Simulation summary

| formula | case | functional | remark | thermochemical threshold energy at 0 K [eV] |
|---|---|---|---|---|
| gas-phase electron-impact dissociative ionization CH3F + e⁻ → F⁺ + CH3 + 2e⁻ | - | CCSD(T)//ωB97X-D3(BJ) | - | 21.99 |
| gas-phase dissociative ionization e⁻ + MeCN → CH2CN + H⁺ + 2 e⁻ | parent molecule: acetonitrile | PBE0-D3(BJ)//ωB97X-D3(BJ) | - | 17.54 |
| gas-phase dissociative ionization e⁻ + TeMe(SiH3) → Te(SiH3) + CH3⁺ + 2 e⁻ | - | r2SCAN-D4//ωB97X-D3(BJ) | not checked against measurements | 12.16 |
| gas-phase ion-pair formation e⁻ + SnH2(vinyl) → SnH2⁺ (as loosely held pieces) + C2H3⁻ + e⁻ | - | CCSD(T)//ωB97X-D3(BJ) | not checked against measurements | 9.13 |
| the gas-phase dissociative electron attachment e⁻ + GeH3Et → GeH2Et + H⁻ | - | CCSD(T)//ωB97X-D3(BJ) | not checked against measurements | 2.90 |
| gas-phase dissociative ionization e⁻ + SnMe2(OMe)2 → SnMe2(OMe) + OCH3⁺ (rearranged) + 2 e⁻ | - | B2GP-PLYP-D3(BJ)//ωB97X-D3(BJ) | not checked against measurements | 10.66 |
| electron-impact ion-pair formation from gas-phase Si(SiH3)Cl giving Si(SiH3)⁺ and Cl⁻ | - | r2SCAN-D4//ωB97X-D3(BJ) | not checked against measurements | 8.59 |
| electron-induced heterolytic dissociation HfF2(NH3) → HfF2⁻ + NH3⁺ in the gas phase | - | B2GP-PLYP-D3(BJ)//ωB97X-D3(BJ) | not checked against measurements; the spin-orbit correction may lower a closed shell slightly too much | 10.14 |
| electron-impact ion-pair formation from gas-phase FeOF2 giving FeF2⁺ and O⁻ | - | r2SCAN-D4//ωB97X-D3(BJ) | not checked against measurements; the double hybrid and the other functionals disagree | 12.10 |
| gas-phase dissociative electron attachment e⁻ + Si(CH2tBu)Cl3 → Si(CH2tBu)Cl2⁻ + Cl | - | PBE0-D3(BJ)//ωB97X-D3(BJ) | not checked against measurements | 2.55 |
| the gas-phase dissociative ionization e⁻ + LuOF → LuF + O⁺ + 2 e⁻ | - | B2GP-PLYP-D3(BJ)//ωB97X-D3(BJ) | not checked against measurements | 18.71 |
| gas-phase ion-pair process e⁻ + MoF5(OH) → MoF5⁺ + OH⁻ + e⁻ | - | CCSD(T)//ωB97X-D3(BJ) | not checked against measurements; some of this molecule's thresholds have a large triples correction | 11.19 |
| gas-phase ion-pair formation e⁻ + SiHMe2Cl → SiHMe2⁺ + Cl⁻ + e⁻ | - | CCSD(T)//ωB97X-D3(BJ) | not checked against measurements | 8.15 |
| gas-phase electron-impact dissociative ionization e + Si2H6 → SiH3⁺ + SiH3 + 2e | - | r2SCAN-D4//ωB97X-D3(BJ) | not checked against measurements | 11.35 |
| the gas-phase ion-pair formation e⁻ + MoCl5(SH) → MoCl5⁻ + SH⁺ + e⁻ | - | ωB97M-V//ωB97X-D3(BJ) | not checked against measurements; far from the other functionals | 6.44 |
| gas-phase dissociative ionization e⁻ + SiPh(OMe)2 → SiPh(OMe) + OCH3⁺ (rearranged) + 2 e⁻ | - | r2SCAN-D4//ωB97X-D3(BJ) | not checked against measurements | 10.74 |